formula & space group & functional & result \\
\hline
C24H42As2Cl2Pd & P-1 & r2SCAN+rVV10 & electrons per atom (filled shells, Pd 4d) 9.0; band centre from the valence band top (filled shells, Pd 4d) -1.61 eV; electrons per atom (filled shells, C 2p) 3.3; electrons per atom (filled shells, As 4s) 1.4; band centre from the valence band top (filled shells, As 4s) -10.62 eV; electrons per atom (filled shells, As 4p) 2.8 \\
Tl5AgBr2Cl4 & Amm2 & r2SCAN+rVV10 & electrons per atom (filled shells, Tl 6s) 1.9; band centre from the valence band top (filled shells, Tl 6s) -4.00 eV; electrons per atom (filled shells, Tl 6p) 0.8; electrons per atom (filled shells, Ag 4d) 9.9; band centre from the valence band top (filled shells, Ag 4d) -2.20 eV; electrons per atom (filled shells, Br 4p) 5.4 \\
Ba2Ga(OH)7 & No. 15 & DFT-r2SCAN & electrons per atom (filled shells, O 2p) 5.1; band centre from the valence band top (filled shells, O 2p) -1.88 eV; electrons per atom (filled shells, H 1s) 0.3; band centre from the valence band top (filled shells, H 1s) -4.73 eV \\
Sm3Cu3Sb4 & No. 220 & DFT-r2SCAN & electrons per atom (filled shells, Sb 5p) 3.8; band centre from the valence band top (filled shells, Sb 5p) -2.74 eV \\
Pd7GaTe2 & No. 139 & DFT-r2SCAN & electrons per atom (filled shells, Pd 4d) 9.3; band centre from the Fermi level (filled shells, Pd 4d) -3.13 eV; electrons per atom (filled shells, Ga 4s) 1.2; band centre from the Fermi level (filled shells, Ga 4s) -6.93 eV; electrons per atom (filled shells, Ga 4p) 2.0; band centre from the Fermi level (filled shells, Ga 4p) -4.15 eV \\
Ba2AuZn5 & No. 63 & DFT-r2SCAN & electrons per atom (filled shells, Ba 5p) 6.0; band centre from the Fermi level (filled shells, Ba 5p) -13.76 eV; electrons per atom (filled shells, Au 5d) 9.8; band centre from the Fermi level (filled shells, Au 5d) -4.55 eV; electrons per atom (filled shells, Zn 3d) 10; band centre from the Fermi level (filled shells, Zn 3d) -7.37 eV \\
Ba2LaNbO6 & No. 14 & DFT-r2SCAN & electrons per atom (filled shells, Nb 4d) 2.5; band centre from the valence band top (filled shells, Nb 4d) -2.98 eV; electrons per atom (filled shells, O 2p) 5.0; band centre from the valence band top (filled shells, O 2p) -1.46 eV \\
Ta3NbC & No. 12 & DFT-r2SCAN & electrons per atom (filled shells, Ta 5d) 3.9; band centre from the Fermi level (filled shells, Ta 5d) -2.44 eV; electrons per atom (filled shells, Nb 4d) 4.3; band centre from the Fermi level (filled shells, Nb 4d) -1.67 eV; electrons per atom (filled shells, C 2p) 3.3; band centre from the Fermi level (filled shells, C 2p) -4.88 eV \\